Simulation summary

Within rev-vdW-DF2, the band of the Hf-O stretch of O bonded to C and Hf (mixed with the skeletal bend at O bonded to C and Hf; one mode per cell) at the reacting site after the step O-HfCl3* + glycol → O-HfCl2(OCH2CH2OH)* + HCl (earlier: HfCl4 binds at O-H and loses Cl as HCl) on (101) surface of α-cristobalite SiO2 with 4.9 Q³ silanols/nm² (1.6 nm² supercell) (remark: the product may have lower forms) is found to have a bond length averaged over the stretching bonds of 1.996 angstrom.